- Al<sub>4</sub>Ru<sub>3</sub>Fe (space group P4/mmm), on the lattice of FeNi3Al4: DFT-r2SCAN mean distance to the nearest neighbour 2.464 Å, mean distance from the Ru site to its 8 nearest neighbours 2.489 Å
- BaAgO2 (space group Cmmm): DFT-r2SCAN mean distance to the nearest neighbour 2.240 Å, lattice constant a 7.867 Å, lattice constant b 10.39 Å, lattice constant c 3.460 Å, mean distance from the Ba site to its 6 nearest neighbours 2.681 Å
- Mo<sub>4</sub>Se<sub>3</sub> (space group R-3m), on the lattice of Bi4Se3: r2SCAN+rVV10 mean distance to the nearest neighbour 2.689 Å, mean distance from the Mo site to its first shell of neighbours 2.715 Å
- ordered Sn<sub>0.5</sub>Ge<sub>0.5</sub>S<sub>0.25</sub>Te<sub>0.75</sub> (space group R3m), +3% biaxial strain in the (0001) plane, other dimensions held: DFT-r2SCAN mean distance to the nearest neighbour 2.885 Å, shortest distance from Sn to its first shell of neighbours 2.775 Å, longest distance from Sn to its first shell of neighbours 3.517 Å
- ScAuF6 (space group R-3): DFT-PBEsol mean distance to the nearest neighbour 2.022 Å, mean distance from the Sc site to its 6 nearest neighbours 2.010 Å
- ZrSrO<sub>3</sub> (space group R3c), on the lattice of CaZrO3: DFT-PBEsol mean distance to the nearest neighbour 2.107 Å, mean distance from the Sr site to its 6 nearest neighbours 2.563 Å
- AuSr<sub>2</sub>As (space group R-3m), on the lattice of Sr2AuP: DFT-r2SCAN mean distance to the nearest neighbour 3.108 Å, mean distance from the As site to its 6 nearest neighbours 3.052 Å
- AlN (space group F-43m), +2.4% shear strain between [001] and [110]: DFT-HSE06 mean distance to the nearest neighbour 1.881 Å, shortest distance from N to its first shell of neighbours 1.881 Å, longest distance from N to its first shell of neighbours 1.900 Å
- Mn2Fe4Al3In3 (space group I4/mmm): DFT-PBEsol (remark: doubtful) mean distance to the nearest neighbour 2.657 Å, lattice constant c 21.62 Å
- MgSr<sub>4</sub>Te<sub>5</sub> (space group R-3m), on the lattice of Ca4MgTe5: DFT-r2SCAN mean distance to the nearest neighbour 3.126 Å, mean distance from the Sr site to its 6 nearest neighbours 3.196 Å
- Pb<sub>2</sub>Tl<sub>2</sub>S<sub>3</sub> (space group C2/m), +2% biaxial strain in the (001) plane, other dimensions held: r2SCAN+rVV10 mean distance to the nearest neighbour 2.791 Å, shortest distance from Tl to its first shell of neighbours 2.944 Å, longest distance from Tl to its first shell of neighbours 3.272 Å
- ZnMg<sub>2</sub>S<sub>3</sub> (space group P-3m1), on the lattice of Mg2ZnSe3: DFT-PBEsol mean distance to the nearest neighbour 2.682 Å, mean distance from the S site to its 6 nearest neighbours 2.697 Å
- ZnBa<sub>2</sub>O<sub>3</sub> (space group Immm), on the lattice of Sr2ZnO3: DFT-HSE06 mean distance to the nearest neighbour 2.175 Å, mean distance from the Ba site to its 7 nearest neighbours 2.629 Å
- WSiO<sub>4</sub> (space group I4<sub>1</sub>md), on the lattice of RuWO4: DFT-r2SCAN mean distance to the nearest neighbour 1.813 Å, mean distance from the Si site to its 6 nearest neighbours 1.906 Å
- InZnSc<sub>2</sub> (space group P4/mmm), +2.25% shear strain between [100] and [001]: DFT-r2SCAN mean distance to the nearest neighbour 2.914 Å, shortest distance from Zn to its first shell of neighbours 2.870 Å, longest distance from Zn to its first shell of neighbours 2.917 Å
- AlGaBP<sub>3</sub> (space group C222<sub>1</sub>), on the lattice of GaAlBAs3: DFT-r2SCAN mean distance to the nearest neighbour 2.219 Å, mean distance from the P site to its first shell of neighbours 2.116 Å